Calculated properties

* Pca2_1 HfO2:(Al,Ce) with 12.5% Al and 6.25% Ce on the cation sublattice and 3.12% charge-compensating V_O on the O sublattice, stress-free, one quasi-random Hf26Al4Ce2O62 cell, uniform polarization reversal with oxygen crossing the cation planes, through Pbcm: HSE06 on r2SCAN+rVV10 geometries calculated E_gap (at the transition state) 3.0 eV
* initially bare Al(111), after adsorbing 1.2 Cl per nm², 0.83 nm² cell: r2SCAN+rVV10 q_Cl from Bader charge analysis, averaged over added Cl with 1 Al in the first coordination shell -0.84 e, mean length of the Cl-Al bonds formed by added Cl with Al coordination number 1 2.183 Å
* aqueous Si-O bond rupture in the Si(NHSiH3)2(OH)-OSiH3 cluster model of Si oxynitride with HF and H3O⁺ as co-reactants, 3 further explicit waters, etchant at 1 mol/L, its parts already together, associative path: PBE0-D3(BJ)/SMD//B3LYP-D4 (remark: this method missed its lab check; the change with temperature is unreliable) lg(k/s⁻¹) per bond from Eyring theory at 80 °C and c(preassociated etchant) = 1 mol/L 5.9
* low quartz (O2Si), vacancy–As defect pair (V_Si–As_Si), charge 0, spin 1/2, about C1 symmetry, nucleus: Si with 4 O at 1.61 to 1.62 Å, 3.12 Å from the atom with the most spin: hybrid DFT (HSE06) (remark: the isotropic part lacks core polarization) isotropic hyperfine constant a(²⁹Si) 0.06 MHz, A_dip(²⁹Si) (A∥ = A_iso + 2A_dip) -0.41 MHz
* the gas-phase dissociative ionization e⁻ + CrO(OH) → Cr(OH) + O⁺ + 2 e⁻: r2SCAN-D4//ωB97X-D3(BJ) (remark: not checked against measurements) thermochemical threshold at 0 K 19.31 eV
* interstitial H in non-crystalline In-Ga oxide of metal ratio In:Ga = 3:1, 180-atom sample no. 8, Fermi level at the conduction band minimum, against ½H2: HSE06 (relaxed in HSE06) (remark: a learned potential made the glass; not checked against measurements; includes a lasting rearrangement of the glass) lowest formation energy over all sites for a hydroxyl next to two trapped electrons at charge -1 0.00 eV
* C2H2 adsorbed on the Si-terminated (10-11) surface of hexagonal MoSi2: rev-vdW-DF2 (remark: this method missed its lab check on binding energies) harmonic free energy of adsorption at 10 Pa and 200 °C -1.43 eV, harmonic free energy of adsorption at 10 Pa and 300 °C -1.16 eV, harmonic free energy of adsorption at 10 Pa and 400 °C -0.90 eV
* Ru(0001) (clean surface), Si atom (in C2H6ClSi; bonded to 2 C and Cl, and to 2 Ru of the surface) of reacted SiMe2Cl2 (split into C2H6ClSi (on Ru) and Cl (on Ru)), coverage 0.99 per nm²: PBEsol ΔSCF on r2SCAN+rVV10 geometries (remark: not checked against measurements; other products may be lower) core-level Si 2p3/2 binding-energy shift (relative to Si bonded to 2 C and 2 Cl in gaseous SiMe2Cl2, after adding the adsorbate-free surface's work function) -2.61 eV
* Mo(CO)6 on the TiN(111) surface passivated by 1 ML of oxygen in the next nitrogen lattice sites, a third of it O-H groups and the rest bare O, coverage 1.08 per nm², intact: RPA@PBEsol//r2SCAN+rVV10 (remark: not checked against measurements; an idealized termination) adsorbate binding energy E_b (more negative = stronger binding) -0.41 eV
* adsorbed aluminum cluster of 3 atoms on clean α-Al2O3(0001), unreacted with the surface: r2SCAN+rVV10 (remark: this method missed its lab check; the flat form isn't level) energy of the heaped or upright form less the flat-lying form -0.59 eV
* the reaction cyclo[CH(SiH2)CHCHCHCH]* → (Cp)* + SiH2* on Si-terminated C54-TiSi2(111): optB88-vdW//rev-vdW-DF2 (remark: the same calculation in rev-vdW-DF2 missed its lab check) activation energy (E_a) relative to the adsorbed reactant state 0.50 eV
* amorphous 1:1:4 indium-gallium-zinc oxide, O atom (bonded to 1 In and 2 Ga at 1.83 to 2.18 Å), defect-free, quenched sample 4: HSE06 on r2SCAN geometries (remark: such values missed their lab check; a learned potential made the glass) ¹⁷O QCC (C_Q) 5.04 MHz
* Ge (Fd-3m, no. 227), ordered alloy with lead at a site fraction x = 1/16 on the germanium sublattice, neutral Ge15Pb cell of symmetry F-43m, in tension along [111], other stresses relaxed: DFT (PBEsol) true stress in tension at 15% strain 11.1 GPa, true stress in tension at 16.2% strain 11.2 GPa, true stress in tension at 17.5% strain 11.1 GPa, true stress in tension at 20% strain 11.0 GPa, true stress in tension at 22.5% strain 10.2 GPa
* SiHF3(ads) on CoSi(100) with Co/Si termination: rev-vdW-DF2 zero-point energy change on adsorption (ΔZPE) -0.02 eV, Bader net charge Q_ads -0.19 e, ΔΦ upon adsorption (1 adsorbate per 1.17 nm²) 0.74 eV, highest harmonic vibrational frequency of the adsorbate 1899 1/cm
* amorphous Ga-Zn-O with Ga:Zn = 1:5, Ga atom (bonded to 4 O at 1.79 to 1.94 Å) (the lower in coupling of 2 such), defect-free, quenched sample 2: DFT (r2SCAN) (remark: such values missed their lab check; a learned potential made the glass) quadrupole interaction constant C_Q of the ⁷¹Ga nucleus -22.6 MHz, η (EFG) 0.63
* pair of N-on-S defects facing each other across a suspended 2H-WS2 monolayer: r2SCAN+rVV10 (remark: not checked against measurements) zero-charge formation energy from gaseous N2 and α-S 3.40 eV